r2SCAN predicts that AgCs₂F₆Y (space group Fm-3m, no. 225) has a formation energy of -3.22 eV per atom.

r2SCAN gives CsLiS₃Zr (space group Cmcm, no. 63) a hole effective mass along a of 0.32 m_0, a hole mass parallel to the c-axis of 0.74 m_0 and a mh* along b of 11 m_0.

r2SCAN+rVV10 predicts that HfTe₂ (space group R-3m, no. 166) has a DOS at EF with SOC of 0.20 per eV per atom.

r2SCAN+rVV10 predicts that C12H11ClN2O (space group P21) has a CBM effective mass of 32.00 m_0.

r2SCAN predicts that AlHfPt₂Sr (space group I-4m2, no. 119) has a compression modulus of 103 GPa.

r2SCAN+rVV10 shifted to the HSE06 gap gives PrRb₂Se₄Sm (space group P2/m, no. 10) a n∞ of 2.28, an electronic part of the relative permittivity (εel) of 5.20, a n(589 nm) of 2.44, a long-wavelength birefringence of 0.125, a 589 nm birefringence of 0.176 and a direct-transition absorption onset at α = 1 × 10⁴ cm⁻¹ of 3.18 eV.

r2SCAN gives B₃RhV (space group Cmcm, no. 63) a compression modulus of 302 GPa.

r2SCAN gives CaPt₂Sn₄Sr (space group Amm2, no. 38) (remark: metallic, and in good metals electrons carry most of the heat) a ratio of bulk modulus to shear modulus of 2.41, a speed of longitudinal sound waves of 3.45 km s⁻¹, a shear sound velocity of 1.78 km s⁻¹, a mean sound speed of 2.00 km s⁻¹, a Debye temperature TD of 206 K and a minimum lattice thermal conductivity of 0.47 W/m-K.